Calculated properties

zinc-blende carborundum, Re atom occupying a Si lattice site, defect charge +1, spin magnetic moment 2 μ_B by r²SCAN => off-centre shift of rhenium relative to the lattice site 0.00 Å
cubic BAs in F-43m, interstitial Ti, in the lowest form on its migration path by HSE (remark: not checked against measurements) => principal value of the isotropic elastic dipole tensor, P, for q = +1 and E_F = E_VBM (positive = expansive) 15.5 eV
cubic diamond (Fd-3m) with 0.781% substitution of C by Sb (dopant density 1.4×10²¹ cm⁻³), periodically repeated neutral dopants, lattice constants fixed at the undoped r2SCAN values, no SOC by r²SCAN (remark: not checked against measurements) => E_F − E_CBM of the pure host at equal electron concentration with a homogeneous compensating background charge 0.272 eV
gallium mononitride, Sc atom occupying a Ga lattice site next to a N-site vacancy, charge +2, spin 1/2, about Cs symmetry, nucleus: Sc with 3 N at 2.02 to 2.05 Å, part of the defect and with the most spin by r2SCAN on HSE06 geometries (remark: transition-metal guests' couplings missed their lab check) => isotropic ⁴⁵Sc hyperfine coupling constant A_iso 176 MHz, b(⁴⁵Sc) (where A_∥ = a + 2b) 18.5 MHz
m-ZrO2(-111) fluorinated to 18.0 F per nm², ligand transfer F* + BCl3 → Cl* + BFCl2, which hands Cl to a top Zr atom (originally bonded to 5 F and 3 O; already with 1 Cl in place of as many F), periodic surface cell, 1.33 nm² in area by r2SCAN+rVV10 (remark: not checked against measurements; a surface atom is also pulled from its site; the product has a lower form; the starting surface has a lower form; the surface is metastable, as it has a lower form) => energy of reaction between the separated reactants and the separated products 0.42 eV, product desorption energy 0.52 eV
gaseous ZnMe(SiCl3), name: methyl(trichlorosilyl)zinc by binary-encounter-Bethe (BEB) theory on G0W0 levels//ωB97X-D3(BJ) (remark: not checked against measurements) => total electron-impact ionization cross section at 10 eV 0.0543 Å², total electron-impact ionization cross section at 12 eV 0.481 Å², total electron-impact ionization cross section at 15 eV 2.84 Å², total electron-impact ionization cross section at 20 eV 7.47 Å², total electron-impact ionization cross section at 30 eV 13.6 Å², total electron-impact ionization cross section at 50 eV 18.3 Å²
Si2H6* dissociation into SiH3SiH2* and H* on Si-terminated NiSi2(111) with 15.6 preadsorbed Ni atoms per nm², slab area 1.15 × 10⁻¹⁴ cm² per cell by rev-vdW-DF2 (remark: this method missed its lab check on clean surfaces' barriers; the surface itself rearranges; an adsorbate has partly split) => activation barrier relative to the adsorbed reactant 0.56 eV
Si(100)-(2×1), with one H on each dimer atom, reaction Si-H* + GaMe3 → Si-Me* + GaHMe2 (ligand's swap with surface hydrogen), 1.18 nm² cell by HSE06-D3(BJ)//r2SCAN+rVV10 (remark: not checked against measurements) => reactant adsorption energy (negative if bound) -0.55 eV, net energy change from isolated reactants to isolated products -0.11 eV, overall reaction energy at the most favourable site found (isolated reactants → isolated products) -0.18 eV, reaction energy from isolated reactants to adsorbed products (before desorption) -0.66 eV, desorption energy of the gas-phase product 0.55 eV
O diffusion along the (11-21)[1-100] symmetric tilt grain boundary in hcp Ti by RPBE (remark: the same calculation in r2SCAN missed its lab check) => energy of the segregated solute minus that at its most stable site in bulk Ti -0.01 eV
OH⁻-induced Ge–Ge cleavage of GeH2(GeH3)-GeH3 in water (cluster model for Ge), reactants plus 4 explicit H2O, etchant conc. 1 M, direct non-adduct route by PBE0-D3(BJ)/SMD//B3LYP-D4 (remark: this method missed its lab check) => relative Gibbs energy of the pre-reactive complex (25 °C, separated reactants as zero) 27.8 kJ/mol, free energy of activation for step 1 (Ge-Ge bond rupture with Ge-O bond formation) relative to the separate reactants at 25 °C 99.9 kJ/mol, intermediate free energy referenced to the free reactants (bond broken, entering group bonded to the centre, 25 °C) 88.9 kJ/mol, G(TS2) − G(separated reactants) for H transfer at 25 °C 105.9 kJ/mol, product-complex free energy at 25 °C, referenced to the free reactants 44.2 kJ/mol
Mo2C in Pbcn, N migration by the interstitial mechanism, at rest N takes a site of C and pushes that atom out, at the highest saddle for diffusion in three dimensions, N next to 4 Mo, host C displaced off the lattice sites by r²SCAN (remark: rough, from a coarse k-mesh) => relaxation volume 11.6 Å3
Sc segregated to a substitutional site at the Σ5 (310)[001] STGB in fcc Cu, 1 Sc/(0.20 nm² GB), tension ⊥ GB, T = 0 K, fixed lateral cell, 40-site bicrystal, min. width 3.6 Å, GB–GB distance 12 Å, ε vs. clean bicrystal length, tension > 0 by RPBE => normal stress σ at a strain of 0% -2.5 GPa, normal stress σ at a strain of 3% 1.7 GPa, normal stress σ at a strain of 6% 5.3 GPa, normal stress σ at a strain of 9% 8.4 GPa, normal stress σ at a strain of 12% 11.0 GPa, normal stress σ at a strain of 15% 12.8 GPa
zinc-blende GaSb in F-43m, Be on Ga's site next to Ga on Sb's site, charge -1, C3v symmetry, atom: the defect's Be, with 3 Sb as neighbours by r²SCAN => largest wavenumber from the one-atom partial Hessian (rest of the lattice frozen) 496 cm^-1, Einstein wavenumber along the intermediate principal axis (all other atoms fixed) 496 cm^-1, lowest principal Einstein frequency of the atom with the rest of the lattice held fixed 244 cm^-1
alpha-quartz SiO2 in P3221, C on O's site next to interstitial Li, charge 0, spin 1/2, about C1 symmetry, nucleus: Si with 3 O at 1.61 to 1.62 Å and 1 C at 1.83 Å, 1.83 Å from the atom with the most spin by r2SCAN on HSE06 geometries (remark: the isotropic part lacks core polarization) => ²⁹Si isotropic hyperfine coupling constant 46.7 MHz, anisotropic part b of the silicon-29 hyperfine interaction (where A∥ = a + 2b) -1.26 MHz
lithium fluoride in No. 225, under (001)[110] shear, all other stress components relaxed by r²SCAN => interatomic distance of the most elongated Li-F neighbor pair at 0% applied shear strain 1.995 Å, interatomic distance of the most elongated Li-F neighbor pair at 1.4% applied shear strain 1.995 Å, interatomic distance of the most elongated Li-F neighbor pair at 3.5% applied shear strain 1.998 Å, interatomic distance of the most elongated Li-F neighbor pair at 7% applied shear strain 2.008 Å, interatomic distance of the most elongated Li-F neighbor pair at 10.5% applied shear strain 2.026 Å, interatomic distance of the most elongated Li-F neighbor pair at 14% applied shear strain 2.050 Å
amorphous In-Ga-Zn-O (In:Ga:Zn = 5:1:6), Ga atom (bonded to 4 O; 2.89 Å from the defect) at interstitial H (charge +1; as a hydroxyl; nearest metals In at 2.6 Å, Zn at 2.7 Å, In at 2.8 Å, In at 2.8 Å and Ga at 2.9 Å) by r²SCAN (remark: not checked against measurements; a learned potential made the glass; without the cell's charged background, about 0.2 eV higher per unit of positive charge; with the core hole its sign may differ) => initial-state Ga 1s core-level shift (CLS) from the mean Ga binding energy in the defect-free film -0.15 eV, initial-state chemical shift of the Ga 1s XPS binding energy from the same atom's defect-free value -0.01 eV